{"formula": "initially clean Si(100)-p(2×2) with buckled dimers after adsorption of 3.4 Cl atoms per nm²", "case": "1.18 nm² slab cell", "xc": "HSE06//r²SCAN+rVV10", "remark": "r2SCAN+rVV10 missed its lab check on level shifts", "Ev of the slab's upper half relative to E_vac [eV]": -5.97, "conduction band edge of the slab's upper half on the absolute (vacuum) scale [eV]": -4.89}